crystal; system; functional; remark; result
CO2 adsorbed on germanium (100)-(2×1) with one OH and one H on every dimer, the OH groups lined up on the same side of the row; coverage 0.78 per nm², intact; r2SCAN+rVV10; not checked against measurements; energy of adsorption, negative when adsorption is favorable -0.33 eV
amorphous oxide with a metal composition of In:Ga:Zn = 1:4:1; "O atom (of a hydroxyl; neighbours Ga at 1.87 Å (which has 5 O), Ga at 1.98 Å (5 O); H at 0.964 Å; 0.96 Å from the defect) at interstitial H (charge +1; as a hydroxyl; nearest metals Ga at 2.5 Å, Ga at 2.5 Å, Ga at 2.8 Å, Ga at 2.8 Å and In at 3.0 Å)"; r2SCAN ΔSCF; "a learned potential made the glass; without the cell's charged background, about 0.2 eV higher per unit of positive charge"; O 1s core-level binding energy shift relative to the O average in the defect-free film 1.43 eV